When CH2 adsorbed on Al/Cu-terminated η2-CuAl(001) (axes b < c < a) is calculated with rev-vdW-DF2, the shortest bond from adsorbate C to surface Al is 2.03 Å and the longest C-H bond length within the adsorbate is 1.11 Å.
When CHCHCHCH adspecies on the Al termination of Ni2Al3(10-11) is calculated with rev-vdW-DF2, the shortest bond from adsorbate C to surface Al is 2.01 Å, the longest C-H bond length within the adsorbate is 1.11 Å and the longest C-C bond length within the adsorbate is 1.45 Å.